First-principles data

## Ba2MnFeO6 in P4/mmm
PET-OMat-S (machine-learned potential) results
remark: without LO-TO splitting
ω_max(Γ): 425 cm^-1

## CuCo2AlO4 in C2/m, -2% isotropic strain within the (001) plane
PET-OMat-S (machine-learned potential) results
average volume per atom: 9.9 Å3/atom

## B1 RbBr
HSE results
computed bandgap energy: 5.33 eV
lab value: band gap = 7.7 eV (single crystal)

## CsCr2P2 in I4/mmm
r²SCAN results
magnetic moment: 1.09 μB per atom

## CuZr in Cm, -1.2% isotropic strain within the (100) plane
GGA-PBEsol results
average volume per atom: 16.8 Å3/atom

## RhIrAl2 in P4/mmm
SevenNet-0 (machine-learned potential) results
VRH shear modulus G: 40.69 GPa
polycrystalline Young's modulus (Hill): 114.9 GPa
elastic stiffness coefficient c11: 253.9 GPa
elastic stiffness coefficient c12: 202.2 GPa
elastic stiffness coefficient c13: 200.0 GPa
elastic stiffness coefficient c33: 251.7 GPa

## HgS in P6_3mc, P63mc (form 1) before relaxation
r2SCAN+D3(BJ) results
formation enthalpy: -0.23 eV atom⁻¹
lab value: HgS (α (cinnabar), P3121): formation enthalpy = -58.2 kJ/mol (298 K)

## Ca3Zn6As3BiP2 in P31m, +1.6% [11-20] uniaxial strain, lateral dimensions fixed
GGA-PBE results
computed bandgap energy: 0.18 eV